compound	space group	method	remark	result
Bi₅Sb₃Te₁₂	Pm	PET-OMAD-S (machine-learned potential)	without LO-TO splitting	highest zone-center phonon 153 cm-1
zinc indium selenide ZnIn₂Se₄	Aem2	SCAN	doubtful: it includes the strain energy of another functional's geometry	formation energy -0.68 eV/atom